Calculated properties

Within r²SCAN+U, K$_{2}$MnF$_{5}$·H$_{2}$O (P2$_{1}$/m, no. 11) is found to have an E(VB) − E(VB−1) in the spin channel of the valence-band maximum of 1.48 eV.

HoFeGe$_{2}$ (P2$_{1}$/m, no. 11) was studied in DFT (r2SCAN), where its C$_{44}$ equals 44.4 GPa, its C$_{55}$ equals 43.5 GPa, its C$_{66}$ equals 35.3 GPa, its C$_{15}$ equals -13.7 GPa, its C$_{25}$ equals 7.1 GPa and its C$_{35}$ equals -22.5 GPa.

Within DFT (r2SCAN), La6Rh2Sn (C2/m) is found to have an optical absorption per unit volume of a small spherical particle in water between 400 and 700 nm of 16 μm²/μm³ and an optical absorption per unit volume of a small spherical particle in water between 700 and 1350 nm of 5.2 μm²/μm³.

The 119Sn Mössbauer resonance in Na$_{2}$LaCeSn$_{2}$ (P$\bar{6}$m2, no. 187) was studied in DFT (r2SCAN), where its mean isomer shift δ with respect to CaSnO$_{3}$ or SnO$_{2}$ equals 1.93 mm/s.